Computed values

Formula, System, Theory, Remark, Result
gas-phase reaction cyclo[CH(SiH3)CHCHCHCH] → CpH + SiH2, -, ωB97M-V//PBE0-D3(BJ), not checked against measurements, ΔH_rxn at 298 K 238.8 kJ/mol
gas-phase addition reaction Ru[C(CH2)3](CO)2 + CH3OH → RuH(CH3O)[C(CH2)3](CO)2, tmm: trimethylenemethane, ωB97M-V//ωB97X-D3(BJ), "this method missed its lab check on transition metals' reaction enthalpies; a species has a lower, rearranged form", "heat of reaction ΔH at 298 K 79.3 kJ/mol; ΔG_rxn (100 °C, 1 bar) 144.1 kJ/mol; ΔG_rxn (200 °C, 1 bar) 161.5 kJ/mol; ΔG_rxn (300 °C, 1 bar) 178.7 kJ/mol; ΔG_rxn (400 °C, 1 bar) 195.7 kJ/mol"
bimolecular oxidative-addition reaction between IrH(CO)3(g) and NH3(g) producing IrH2(NH2)(CO)3(g), -, PBE0-D3(BJ)//ωB97X-D3(BJ), the same calculation in ωB97M-V missed its lab check on transition metals' reaction enthalpies, heat of reaction ΔH at 298 K 25.7 kJ/mol
gas-phase ligand exchange between Zn(C2H5)2 and AlI3 to form Zn(C2H5)I and Al(C2H5)I2, -, ωB97M-V//ωB97X-D3(BJ), not checked against measurements, "heat of reaction ΔH at 298 K -54.3 kJ/mol; ΔG_rxn (100 °C, 1 bar) -58.3 kJ/mol; ΔG_rxn (200 °C, 1 bar) -59.4 kJ/mol; ΔG_rxn (300 °C, 1 bar) -60.5 kJ/mol; ΔG_rxn (400 °C, 1 bar) -61.5 kJ/mol"
gas-phase reaction cyclo[CH(CH2CH3)CH2CH2CH2CH2] → cyclo[CH2CH2CH2CH2CH] + C2H5, -, optB88-vdW//PBE0-D3(BJ), -, ΔH_rxn at 298 K 331.8 kJ/mol
gas-phase reaction Al(CH3CH(CH3)O)(CH3)2 + Si(O)(OSiH3)3 → Al(CH3CH(CH2)O)(CH3)2 + Si(OH)(OSiH3)3, "second reactant: a molecular model of a non-bridging oxygen, which is an Si-O radical; surface modeled: silica", ωB97M-V//ωB97X-D3(BJ), "not checked against measurements; the pair has a much lower bound form, so the molecule may stay on the site instead", "heat of reaction ΔH at 298 K -78.8 kJ/mol; ΔG_rxn (100 °C, 1 bar) -75.9 kJ/mol; ΔG_rxn (200 °C, 1 bar) -75.9 kJ/mol; ΔG_rxn (300 °C, 1 bar) -76.4 kJ/mol; ΔG_rxn (400 °C, 1 bar) -77.0 kJ/mol"
the gas-phase reaction Si(OiPr)4 + H2S → Si(OiPr)3(SH) + iPrOH, -, CCSD(T)//PBE0-D3(BJ), not checked against measurements, "heat of reaction at 298 K (ΔH, negative if exothermic) 64.2 kJ/mol"
gas-phase reaction Ti(CH3CH(CH3)O)4 → Ti(CH3CH(CH3)O)3(CH3) + CH3CHO, -, ωB97M(2)//PBE0-D3(BJ), not checked against measurements, ΔH_rxn at 298 K 194.0 kJ/mol
gas-phase abstraction Ir(MeCp)(chd) + H → Ir(cyclo[CH2CHCHCHCHCH])(MeCp) + H2, "chd: 1,3-cyclohexadiene", PBE0-D3(BJ)//ωB97X-D3(BJ), the same calculation in ωB97M-V missed its lab check on transition metals' reaction enthalpies, heat of reaction ΔH at 298 K -54.3 kJ/mol
gas-phase reaction HfI4 + SiF(OSiH3)3 → HfFI3 + SiI(OSiH3)3, second reactant: a molecular model of a fluoride; surface modeled: silica, PW6B95-D3(BJ)//ωB97X-D3(BJ), not checked against measurements, heat of reaction ΔH at 298 K 41.1 kJ/mol
gas-phase reaction Hf(N(CH3)2)3Cp + Si(NH2)4 → Hf(NHSi(NH2)3)(N(CH3)2)3 + CpH, second reactant: a molecular model of an amino group; surface modeled: silicon nitride, r2SCAN-D4//ωB97X-D3(BJ), "not checked against measurements; the new group bends back onto the metal, which a surface may not allow", heat of reaction ΔH at 298 K 37.6 kJ/mol
the gas-phase silylation TiI4 + SiH4 → Ti(SiH3)I3 + HI, -, r2SCAN-D4//ωB97X-D3(BJ), not checked against measurements, heat of reaction ΔH at 298 K 167.9 kJ/mol
gas-phase ligand exchange between In(CH3)3 and SiH(CH3)3 to form InH(CH3)2 and Si(CH3)4, -, r2SCAN-D4//ωB97X-D3(BJ), not checked against measurements, heat of reaction ΔH at 298 K -28.3 kJ/mol
gas-phase reaction CH2CHCCH → CHCHCCH + H, -, RPBE//PBE0-D3(BJ), not checked against measurements, ΔH_rxn at 298 K 445.8 kJ/mol
gas-phase reaction SiI4 → SiI3 + I, -, r2SCAN+rVV10//PBE0-D3(BJ), -, ΔH_rxn at 298 K 254.7 kJ/mol
the gas-phase reaction Hf(CH3)2Cp2 → Hf(CH3)2Cp + Cp, -, r2SCAN-D4//PBE0-D3(BJ), not checked against measurements, ΔH_rxn at 298 K 413.5 kJ/mol
abstraction reaction WBr5 + CH3 → WBr4 + CH3Br in the gas phase, -, r2SCAN-D4//ωB97X-D3(BJ), the same calculation in ωB97M-V missed its lab check on transition metals' reaction enthalpies; strong spin-orbit coupling is left out, heat of reaction ΔH at 298 K -87.0 kJ/mol
gas-phase reaction Sb(vinyl)3 → SbH(vinyl)2 + C2H2, -, r2SCAN-D4//PBE0-D3(BJ), not checked against measurements, "heat of reaction at 298 K (ΔH, negative if exothermic) 168.4 kJ/mol"
gas-phase oxidative addition Ir(C2H4)(acac) + SiH4 → IrH(C2H4)(SiH3)(acac), acac: acetylacetonate, ωB97M-V//ωB97X-D3(BJ), this method missed its lab check on transition metals' reaction enthalpies, "heat of reaction ΔH at 298 K -229.8 kJ/mol; ΔG_rxn (100 °C, 1 bar) -173.1 kJ/mol; ΔG_rxn (200 °C, 1 bar) -157.8 kJ/mol; ΔG_rxn (300 °C, 1 bar) -142.7 kJ/mol; ΔG_rxn (400 °C, 1 bar) -127.8 kJ/mol"
the gas-phase reaction CH3CH(CH3)CH2CH(CH3)CH3 → CH3CH(CH3)CH2CHCH3 + CH3, -, ωB97M(2)//PBE0-D3(BJ), not checked against measurements, ΔH_rxn at 298 K 372.1 kJ/mol
gas-phase reaction Mo(NtBu)2(StBu)2 + NH3 → Mo(NtBu)2(NH2)(StBu) + tBuSH, -, r2SCAN-D4//PBE0-D3(BJ), not checked against measurements, "heat of reaction at 298 K (ΔH, negative if exothermic) 53.0 kJ/mol"
the gas-phase reaction SeH(NEtMe) → SeH2 + MeN=CHMe, -, ωB97M(2)//PBE0-D3(BJ), not checked against measurements, "heat of reaction at 298 K (ΔH, negative if exothermic) 4.7 kJ/mol"
the gas-phase reaction WCl6 + H2O → WCl5(OH) + HCl, -, CCSD(T)//PBE0-D3(BJ), not checked against measurements, "heat of reaction at 298 K (ΔH, negative if exothermic) -13.5 kJ/mol"
the gas-phase reaction RhF6 → RhF5 + F, -, ωB97M-V//PBE0-D3(BJ), not checked against measurements, ΔH_rxn at 298 K 160.5 kJ/mol